DFT results

MoRh2Zn [P4/mmm, tetragonal] | r2SCAN+SOC | electronic density of states near the Fermi level (within about 0.2 eV) 0.551 states/eV per atom | ⟨vF⟩ 5.839 10⁵ m/s
BaRu2Sn2 [I4/mmm, tetragonal] | HSE06 hybrid DFT | electronic density of states near the Fermi level (within about 0.2 eV) 0.147 states/eV per atom